First-principles data

A (10-10) slab of PbSnS<sub>2</sub> in #164 (8.3 Å thick) was studied in hybrid DFT (HSE06), where its electron affinity equals 3.80 eV. The (010) surface of Ge2Sb2SeTe4 in Cm (8.9 Å film) was studied in DFT (r2SCAN), where its electron affinity equals 4.59 eV. Within DFT (LDA), a sheet of Zr2SSe3 in Pmn21 (2 layers) (remark: doubtful) is found to have an electron affinity of 5.46 eV. The (100) surface of MgZn3O4 in I4/mmm (4.3 Å film) was studied in hybrid DFT (HSE06), where its electron affinity equals 3.04 eV. Within MS-B86bl, a (11-20) slab of Cs<sub>3</sub>RbNa<sub>2</sub>As<sub>2</sub> in #156 (5.4 Å thick) is found to have an electron affinity of 1.46 eV. Within HSE12, a (11-20) slab of ScAlN<sub>2</sub> in #156 (5.0 Å thick) is found to have an electron affinity of 1.97 eV. Within hybrid DFT (HSE06), a (010) slab of HgZnSeTe in #31 (8.7 Å thick) (remark: doubtful: this k-mesh is coarse for a metal) is found to have an electron affinity of 3.76 eV. A (11-20) slab of CdO in #194 (9.6 Å thick) was studied in DFT (r2SCAN), where its electron affinity equals 4.85 eV. Ti2Ni2AlBi(110) surface in I-42d (d_slab = 10.3 Å) was studied in hybrid DFT (HSE06), where its electron affinity equals 3.80 eV. Within HSE06+D3, a sheet of HfZr2S3Se3 in R3 (1 layer) (remark: doubtful) is found to have an electron affinity of 4.97 eV. A (100) slab of LaCuS<sub>2</sub> in #62 (7.2 Å thick) was studied in hybrid DFT (HSE06), where its electron affinity equals 2.78 eV. Within HISS, a (010) slab of RbCaBrI<sub>2</sub> in #11 (9.2 Å thick) is found to have an electron affinity of 1.88 eV.